| Compound | Space group | System | Method | Remark | Result | observed |
|---|---|---|---|---|---|---|
| W3Ag(111) surface | #221 | 6.9 Å thick film | PET-OMat-S (machine-learned potential) | - | surface energy σ 2.33 J/m2 | - |
| ordered Si1.5Ge1.5N4 | #5 | - | DFT (r2SCAN) | doubtful | harmonic mean of the directional hole effective masses 1.391 m0 | - |
| C15 TaV2 | #227 | Hf replacing Ta, 1 out of 8 | DFT (r2SCAN) | - | substitution energy 0.64 eV | - |
| HfMoN2 | P-6m2 | - | DFT (PBEsol) | - | D(E) averaged from about 0.4 eV below to about 0.4 eV above E_F 0.541 states/eV per atom | - |
| AuZnP3 | C2/m | Al substituting for Zn, 25% Al | vdW-DF-C09 | - | D(E) averaged from about 0.4 eV below to about 0.4 eV above E_F 0.262 states/eV per atom | - |
| PtSSe | #12 | two-dimensional crystal, 1 layer thick | DFT (LDA) | - | E_vac − E_VBM 6.08 eV | - |
| Sn2SiC | R3m | (11-20) surface, 7.7 Å film | DFT (r2SCAN) | - | workfunction 4.46 eV | - |
| PdPt7GeSi7 | P1 | - | PET-MAD-S 1.6 (machine-learned potential) | - | ω_max(Γ) of the simulation cell 379.9 cm⁻¹; ΔH_mix relative to Pt8GeSi7 (Pm) and Pd8GeSi7 (Pm) -4.660 meV atom⁻¹ | - |
| Heusler LiPd2Ge | - | neutral antisite Li on the Pd sublattice, vs. pure elements, 32 atoms/cell | DFT (r2SCAN) | - | E_f 0.07 eV | - |
| ordered Ga0.5Al0.5As(010) surface | #8 | 10.0 Å thick film | DFT (PBE) | - | E_vac − E_VBM 5.31 eV | - |
| Sb2Se2Te | #160 | two-dimensional crystal, 3 ML | hybrid DFT (HSE06) | - | computed smallest valence-to-conduction band gap at the same k-point 0.229 eV | - |
| NiAgCu2 | #11 | - | DFT (PBEsol) | without LO-TO splitting | top zone-centre optical mode 287 cm⁻¹ | - |
| CaMnF4 | I4/mcm | In substituting for Ca, 1 in 4 | revPBE | doubtful: the moment doesn't fit the electron count, so bands are partly filled on this k-mesh | computed widest gap in the density of states around E_F 2.042 eV; computed occupied-unoccupied gap 0.000 eV | - |
| BaLaCuBO5 | #100 | Ag replacing Cu, 1 out of 4 | DFT (PBEsol) | - | unit-cell parameter a 5.579 Å; lattice constant c 7.533 Å; average of the 4 shortest interatomic distances from the doping site 2.095 Å; change in cell volume per atom 2.270 % | - |
| Mg3Zn2CdO6 | #6 | - | DFT (r2SCAN) | - | ΔH_mix relative to MgZnO2 (Pm) and MgCdO2 (Pm) 7.04 meV atom⁻¹ | - |
| ordered Cd0.2Zn0.8Se(11-20) surface | #160 | 8.1 Å thick film | DFT (PBEsol) | - | surface energy σ 0.36 J/m2 | - |
| ScBC | P63/mmc | - | DFT (r2SCAN) | - | unit-cell parameter a 2.913 Å; lattice constant c 7.339 Å | - |
| Cu2Sb (dicopper antimonide) | #129 | - | DFT (LDA) | - | D(E) averaged from about 0.2 eV below to about 0.2 eV above E_F 0.309 states/eV per atom | - |
| Ni3Sn2Sb2 | C2/m | (110) surface, 11.4 Å film | PW91 | - | D(E) averaged from about 0.2 eV below to about 0.2 eV above E_F 0.543 states/eV per atom | - |
| B20 osmium monosilicide(001) surface | - | 11.9 Å thick film | PW91 | - | computed bandgap energy 0.00 eV | bulk OsSi (cubic FeSi type, P213): band gap = 0.34 eV (300 K) |
| K2Au2GeSe4(010) surface | #70 | 10.5 Å thick film | DFT (PBE) | - | electron affinity (EA) 3.64 eV | - |
| GeSi5C6 | P3m1 | neutral Cu interstitial, 48-atom cell | DFT (PBE) | doubtful | net magnetic moment of the simulation cell (spin only) 0.449 μB; maximum spin magnetic moment on a single atom 0.020 μB | - |
| Li2HOI(001) surface | #62 | 6.6 Å thick film | DFT (PBE) | - | electron affinity (EA) 2.08 eV | - |
| TiWGe2Si2 | F222 | - | SevenNet-l3i5 (machine-learned potential) | without LO-TO splitting | top zone-centre optical mode 370 cm⁻¹ | - |